Calculated properties

According to DFT-LDA, a (110)-oriented slab of RuTi (about 9 Å thick, with Ni for the outermost Ru) has a mean distance to the nearest neighbour of 2.492 Å, a height between the outermost atoms of 6.358 Å and a distance from a replaced site to the nearest atom of the rest of the film of 2.417 Å.
At the r2SCAN meta-GGA level, B3 TiC shows a theoretical widest gap near the Fermi level of 0.629 eV and a theoretical gap between filled and empty levels of 0.629 eV.
At the r2SCAN meta-GGA level, a (110)-oriented slab of AlSb (about 9 Å thick) shows a theoretical smallest direct gap of 1.577 eV.
According to DFT (PBE), a 2D sheet of Sn$_4$Se$_5$S$_3$ [Cm, No. 8] (1 layer) has a theoretical band gap of 0.82 eV.
According to r²SCAN+D3(BJ), a sheet of Ga4Se3S [Cm] (1 layer) has a theoretical smallest direct gap of 2.635 eV.
According to DFT (PBE), Ge2BiSbTe4Se [Cm] has a volume of 32.3 Å³ per atom.
According to DFT (PBEsol), the pyrite-type CdS$_2$ (001) surface (15.7 Å film) has a mean distance to the nearest neighbour of 2.267 Å, a distance between the film's outermost nuclei of 14.00 Å and a shortest distance between two atoms of 2.080 Å.
According to DFT (PBE), BiSbSeTe$_2$ [Pm, No. 6] has an electron effective mass of 0.14 electron masses.
According to DFT-LDA, Sb substituting for As (next to 3 Al and 1 Ga) in Ga4Al3BN4As4 [P3m1] (1 in 8) has a substitution energy of 1.77 eV.
According to DFT (PBEsol), a neutral Pt-on-Si antisite (Pt$_{\mathrm{Si}}$) in Pt$_4$GeSi [C2/m, No. 12] (24-atom cell) has a mean outward shift of the defect site's first shell of neighbours of 0.115 Å and a largest shift of a host atom of 0.413 Å.
According to HSE06 hybrid DFT, B-type Y$_2$O$_3$ has a theoretical smallest direct gap of 5.864 eV. Measurements on Y2O3 (Ia-3) find a band gap of 5.6 eV (approximate).
At the DFT (PBEsol) level, Al$_2$PAs [Cm, No. 8] shows a shear modulus (Hill average) of 42.55 GPa, a Young's modulus (Hill average) of 108.3 GPa, a Poisson's ratio (Hill average) of 0.273 and a Vickers hardness (empirical estimate) of 6.425 GPa.
At the SevenNet-0 (machine-learned potential) level, a neutral Sc-on-Ga antisite (Sc$_{\mathrm{Ga}}$) in ScGaN$_2$ [Cm, No. 8] (under +1% of biaxial strain in the (11-20) plane, 32-atom cell, from the pure elements) shows a formation energy of -2.75 eV.
According to DFT (PBEsol), a neutral O vacancy (V$_{\mathrm{O}}$) (4-fold site) in Pt$_3$ZnO$_6$ [Cmmm, No. 65] (30-atom cell, from the pure elements) has a formation energy of 3.07 eV.
At the DFT (PBE) level, a neutral Al vacancy (V$_{\mathrm{Al}}$) (site 2 of 5) in GaAl$_5$N$_6$ [Cm, No. 8] (36-atom cell) shows a mean outward shift of the defect site's first shell of neighbours of 0.207 Å and a largest shift of a host atom of 0.216 Å.
According to r2SCAN meta-GGA, the WSnTe$_4$ (110) surface [Imma, No. 74] (11.1 Å film) (remark: doubtful: the cells may differ in a second way, such as a distortion that only some of them made, so their differences needn't come from the stated change) has a density of states within about 0.2 eV of the Fermi level of 0.332 states/eV per atom.